First-principles data

crystal; system; functional; remark; defect-induced band shift relative to the Fermi level in cation plane 1 [eV]; defect-induced band shift relative to the Fermi level in cation plane 2 [eV]; defect-induced band shift relative to the Fermi level in cation plane 3 [eV]; defect-induced band shift relative to the Fermi level in cation plane 4 [eV]; defect-induced band shift relative to the Fermi level in cation plane 5 [eV]; defect-induced band shift relative to the Fermi level in cation plane 6 [eV]
short-circuited Pt(111)/wurtzite Al0.67Sc0.33N(0001)/Pt(111) capacitor; 8 cation planes thick, ordered alloy with zigzag chains of the rarer cation, fcc Pt strained to fit the film, abrupt single-domain model, polarized from bottom to top, with one N vacancy in the layer of cation plane 2 from the bottom, one per 55 Å², neutral cell, planes counted from the interface that the polarization points away from; r2SCAN+rVV10; not checked against measurements; -0.19; -0.31; -0.09; -0.07; -0.08; -0.07